First-principles data

product complex of the gas-phase protolysis Ir(C2H4)2Cp + N2H4 → Ir(NH2NH)(C2H4)2 + CpH, singlet state by PW6B95-D3(BJ)//ωB97X-D3(BJ) (remark: not checked against measurements) -> ΔH_298 with respect to the isolated reactants 67.3 kJ/mol
product complex of the gas-phase reaction HfI4 + Si(OCH3)(OSiH3)3 → Hf(OSi(OSiH3)3)I3 + CH3I, singlet; second reactant: a molecular model of a methoxy group; surface modeled: silica by PW6B95-D3(BJ)//ωB97X-D3(BJ) (remark: not checked against measurements) -> ΔH_298 with respect to the isolated reactants -125.8 kJ/mol
entrance complex for the GaF$_{2}$ + SiH$_{3}$F abstraction channel of the gas-phase GaF$_{3}$ + SiH$_{3}$ reaction, in the doublet electronic state by ωB97M-V//ωB97X-D3(BJ) (remark: not checked against measurements) -> ΔH_298 with respect to the isolated reactants -42.4 kJ/mol
product complex for the gas-phase protonolysis reaction IrF$_{6}$ + HCOOH → Ir(HCOO)F$_{5}$ + HF, quartet state by PBE0-D3(BJ)//ωB97X-D3(BJ) (remark: not checked against measurements; strong spin-orbit coupling is left out) -> ΔH_298 with respect to the isolated reactants 24.3 kJ/mol